Q: What does HSE06-D3(BJ) on r²SCAN+rVV10 geometries give for a bilayer of BiTeBr (Te-Bi-Br from the bottom) on BiTeBr (Br-Bi-Te from the bottom) midway between AcB CbA and AcB AcB stacking (stacking notation starts at the bottom, capitals mark anions) (remark: not checked against measurements; sensitive to the layer spacing, which this method didn't relax)?
A: The energy relative to AcB CbA stacking is 20.93 meV per unit cell.